HSE06 run on Mg2CdZn2S5 in I-4m2 finished: computed smallest direct gap = 3.461 eV
HSE06 run on Mg2AlSbN4 in Pmn21, under uniaxial strain of -0.75% in the [001] direction finished: computed smallest direct gap = 3.155 eV, hole mass (harmonic mean over directions) = 0.799 m_e, energy relative to the unstrained cell = 0.496 meV/atom, uniaxial stress, positive in tension = -1.599 GPa